* γ-gallium monoselenide in R3m, Li(i)⁰, Ga-rich limit, 28-atom supercell: PET-OMat-S+D3(BJ) (machine-learned potential) defect formation energy -1.09 eV
* NaH6Al3Se2O14 in R-3m, neutral H vacancy, 26-atom cell, from the pure elements: DFT (PBE) (remark: doubtful: it includes the strain energy of another functional's geometry) defect formation energy 2.99 eV
* rock-salt hafnium(III) nitride in Fm-3m, Va(N)⁰, N-rich limit, 32-atom supercell: r2SCAN meta-GGA (remark: doubtful) defect formation energy 3.46 eV
* Ag3Cd in P6_3/mmc, Va(Cd)⁰, Ag-rich limit, 24-atom supercell: DFT (PBEsol) defect formation energy 0.95 eV